Crystal, Space group, System, Theory, Remark, Semilocal ionisation potential IP = E_vac − E_V [eV], Semilocal EA [eV], experimental value
BaGeN2 (010) surface, Cmce, -, r2SCAN+rVV10, -, 2.07, -0.64, -
PbThO4 (001) surface, P2_1, -, r2SCAN+rVV10, -, 6.50, 4.84, -
rock-salt CaO (100) surface, Fm-3m, "atoms: relaxed in HSE06, against: Si", r2SCAN+rVV10, -, 4.42, 0.26, CaO (Fm-3m): electron affinity = 1 eV
Rb4Dy3BiO8, P63/mmc, (10-11) surface, r2SCAN meta-GGA, a learned potential puts a cut that couldn't be used 0.08 J/m² lower; 4f levels left out, 3.70, 0.51, -